{"compound": "In2Ga3P3S3", "space_group": "Pmm2", "method": "DFT-r2SCAN", "P a-axis RMS displacement at 298 K [angstrom]": 0.086, "root mean square displacement (RMSD) of P along the crystallographic b axis at 298 K [angstrom]": 0.091, "square root of the c-axis mean-square displacement (MSD) of P at 298 K [angstrom]": 0.090, "S a-axis RMS displacement at 298 K [angstrom]": 0.158, "root mean square displacement (RMSD) of S along the crystallographic b axis at 298 K [angstrom]": 0.104, "square root of the c-axis mean-square displacement (MSD) of S at 298 K [angstrom]": 0.108}
{"compound": "silver sesquioxide (Ag2O3)", "space_group": "Fdd2, #43", "system": "silver-site thulium, Δμ from equilibrium with the host's decomposition products", "method": "r2SCAN with HSE06 band edges", "formation energy in the +1 charge state with the Fermi level at the valence band maximum [eV]": -0.36}
{"compound": "VNi9Al2", "space_group": "P4/mmm, #123", "method": "DFT-r2SCAN", "spin-wave bandwidth [meV]": 324, "spin-wave stiffness constant D [meV Å²]": 469, "A_ex [pJ/m]": 1.2}
{"compound": "Hf3NbO", "space_group": "Pm-3m, #221", "system": "neutral missing niobium atom, at the Nb-rich extreme", "method": "DFT-r2SCAN", "remark": "ends as Hf on Nb's site beside a vacancy of Hf", "formation enthalpy [eV]": 1.93}